Within r2SCAN, orthorhombic Al₄Ru₄Ta (space group Cmmm) is found to have a formation energy from the elements of -0.79 eV atom⁻¹.
Within r2SCAN, rhombohedral AlCTa₂ (space group R3̄m) is found to have a calculated density of 11.11 g/cm^3, a crystal binding energy relative to isolated atoms of 7.30 eV atom⁻¹ and a N(EF) of 0.329 per eV per atom. In the lab, AlCTa2 (P63/mmc) shows a density of 11.82 g/cm³.
Cu4Mg8Al3SiSe16 (space group P-42m) was studied in r2SCANh, where its formation energy from the elements equals -1.06 eV atom⁻¹.
Within r2SCAN, trigonal AsHf₄N₄Te (space group P3̄m1) is found to have a calculated density of 10.27 g/cm^3, a crystal binding energy relative to isolated atoms of 6.56 eV atom⁻¹ and a N(EF) of 0.15 per eV per atom.
Within r2SCAN+rVV10, trigonal N₄Si₂Ti (space group P3̄m1) is found to have a modulus of elasticity in shear of 97 GPa and a Young's modulus of 233 GPa.
Within r2SCAN+U, triclinic CuLiNd₃O₂₈S₄Te₄Ti (space group P1) is found to have a calculated density of 4.68 g/cm^3.
Within r2SCAN+rVV10, monoclinic CsHf₃N₅Sc (space group P2/m) is found to have a formation energy from the elements of -1.80 eV atom⁻¹.
The (0001) surface of ZrNi6In2Ga4 (space group P6/mmm) was studied in r2SCAN (remark: on (0001), C next to In, H to Ni), where its adsorption energy ΔE_ads of CH₄ dissociated into neighboring fragments, calculated with r2SCAN equals -0.15 eV.